First-principles data

Calculations on AlGa$_{2}$Y$_{6}$(10$\bar{1}$0) in P$\bar{6}$2m (13.5-Å-thick slab) with DFT-r2SCAN yield an electronic DOS in a window of about ±0.2 eV centered on the Fermi energy of 1.130 states/eV per atom.
With DFT-HSE06, we obtain for a neutral platinum antisite on the germanium site (PtGe) (4-fold site) in AlPt$_{4}$La$_{2}$Ge$_{3}$ in P$\bar{4}$m2 (30 atoms/cell) an electronic DOS in a window of about ±0.4 eV centered on the Fermi energy of 0.448 states/eV per atom.